DFT results

HSE06 on r2SCAN geometries gives a Zn atom (bonded to 4 O at 1.96 to 2.06 Å) in low-density amorphous InGaZnO4 (5.53 g/cm³) (quenched structure 2, no defects) (remark: such values missed their lab check; a learned potential made the glass; the sign means little, as η is near 1) a ⁶⁷Zn quadrupole coupling constant (C_Q) of -11.0 MHz.